ordered Mg0.5Hg0.5S (space group P3m1, no. 156), interstitial H by r²SCAN with HSE06 band edges -> transition level above valence band (+1/0) 1.71 eV, transition level below conduction band (+1/0) 0.02 eV